Simulation summary

La₂O₂(O₂) (C2/m)
functional: r2SCAN
G-modulus: 53.4 GPa
Young modulus: 141 GPa
lateral contraction ratio ν: 0.32
density: 6.10 g/cm3
incompressibility K: 127 GPa
universal anisotropy index A^U: 0.30

Tl2CrHf2S6 (C2/m)
functional: r2SCAN
zz component of the Tl electric-field-gradient tensor in its principal axis system: -10.2 ×10²¹ V/m²
asymmetry parameter η of the Tl EFG tensor: 0.20
zz component of the Cr electric-field-gradient tensor in its principal axis system: 6.57 ×10²¹ V/m²
asymmetry parameter η of the Cr EFG tensor: 0.24
size of the Cr NMR quadrupolar coupling C_Q: 23.8 MHz
Cr NQR frequency ν_NQR (highest line): 12.0 MHz